1. ReAl6 (space group Cmcm): r2SCAN+rVV10 magnetic moment per atom 0.00 μB per atom
2. SiSeS (space group Ima2): HSE06 hybrid DFT calculated smallest direct band-gap energy Eg,dir 4.02 eV, density ρ 2.25 g/cm3, energy above the convex hull of competing phases 4 meV per atom; vs observed: SiSeS (phase not stated): density 2.67 g/cm³ (orthorhombic, shock-synthesised, X-ray density)
3. Li3(OH)2I (space group Cmcm): r2SCAN+D4 calculated bandgap 3.57 eV
4. Y3AsS2 (space group Immm, No. 71), wavelength: 633, thickness: 200: DFT (PBEsol) a* 4, CIELAB b* -15, C*ab 16, flat-surface absorptance averaged over the solar spectrum 44 %, visible light transmission (VLT) at 200 nm film thickness 3 %, spectral width of the hyperbolic region 0.00 eV
5. Ca3NaN (space group P3m1, No. 156): r2SCAN meta-GGA minimum over directions of the r2SCAN phonon-limited resistivity ρ at 300 K 6.22 μΩ-cm, r2SCAN electrical resistivity anisotropy ratio (max/min) 40.68, Ziman resistivity ρe-ph at T = 77 K (r²SCAN) 1.44 μΩ-cm, phonon-limited (1/ρ)(dρ/dT) at T = 300 K from r2SCAN 0.37 % per K, electron transport lifetime τtr at 300 K (Drude model, r2SCAN) 53.1 fs, unscreened plasma frequency ωp from the r²SCAN functional 3.16 eV
6. CuYSrAs2 (space group R3m, No. 160): r2SCAN meta-GGA volume per atom 23.4 Å³/atom
7. Tl2CdSe2 (space group Ibam): r2SCAN+rVV10 density ρ 7.44 g/cm3, energy above the convex hull of competing phases 56 meV per atom, cohesive energy per atom 2.78 eV per atom
8. ordered Ga0.75Al0.25S (space group P21/m, No. 11): r2SCAN meta-GGA m*_DOS,e 1.13 m₀, effective electron mass mn* in the direction of lowest mass 0.48 m₀, electron effective mass in the heaviest direction 0.95 m₀, energy of the next band above the CBM at the same k-point, relative to the CBM 0.04 eV, DOS effective mass md* for holes 2.51 m₀, minimum eigenvalue of the hole effective-mass tensor 0.29 m₀
9. Cu2KS2 (space group I4/mmm, No. 139): r2SCAN meta-GGA density ρ 4.00 g/cm3, energy above the convex hull of competing phases -15 meV per atom, cohesive energy per atom 3.61 eV per atom, electronic DOS g(EF) 0.59 per eV per atom
10. PtSrN (space group P42/mmc, No. 131): linear response in PBEsol electron-phonon interaction constant λ 0.09
11. BaThO3 (space group Pnma), temperature: 300: Boltzmann equation in PET-MAD, on a structure that the potential relaxed and DFT didn't directionally averaged lattice contribution to the thermal conductivity at 300 K (MLFF + BTE) 1.74 W m⁻¹ K⁻¹, largest principal value of the lattice thermal conductivity tensor at 300 K (machine learning interatomic potential, phonon BTE) 1.78 W m⁻¹ K⁻¹, smallest principal value of the MLIP-based BTE lattice thermal conductivity tensor at 300 K 1.71 W m⁻¹ K⁻¹, anisotropy factor κ_lat(max)/κ_lat(min) at T = 300 K from the BTE with MLIP force constants 1.04, isotopically pure mean κL at 300 K (MLIP, BTE) 1.74 W m⁻¹ K⁻¹, average phonon linewidth-to-frequency ratio at 300 K from the Boltzmann transport equation with a machine-learned interatomic potential 5.9 %
12. Rb2LiCl3 (space group P4/nmm): r2SCAN, of the electrons alone, at long wavelengths birefringence 0.006, refr. index 1.577
13. TlAu2P2 (space group Cmcm, No. 63): r2SCAN+rVV10, for the best-conducting or the mean polarisation lowest plasmon energy ħω_p (highest-conductivity or averaged polarization) 11.71 eV
14. FeCeSi2 (space group P21/m, No. 11): r2SCAN meta-GGA magnetic moment per atom 0.00 μB per atom
15. ZnC2H5Cl (space group Pmn21, No. 31): r2SCAN+rVV10 volume per atom 10.8 Å³/atom
16. Al2AsHTe (space group P3m1, No. 156): DFT (PBEsol) calculated bandgap 1.80 eV